DFT results

Crystal	Functional	Remark	Schottky barrier to the conduction band [eV]	Schottky barrier to the valence band [eV]
P63/mmc Ti2GaN(0001) on P63/mmc CaIn2P2(0001)	r2SCAN+rVV10 with HSE06 band edges	this method failed a lab check: a barrier's change between two metals on one substrate	1.20	-0.06
Fm-3m TiN(100) on I4/mmm Ba4Sb2O(001)	r2SCAN+rVV10 with HSE06 band edges	this method failed a lab check: a barrier's change between two metals on one substrate	-0.16	1.12
FePt(100) (P4/mmm)/InGa3N4(010) (Cm) [wurtzite (11-20)] Schottky contact	r2SCAN+rVV10 with HSE06 band edges	this method failed a lab check: a barrier's change between two metals on one substrate	0.60	1.59
α-Ga2O3(0001) contacted by HfOs	r2SCAN with HSE06 band edges	this method failed its lab check	0.10	4.53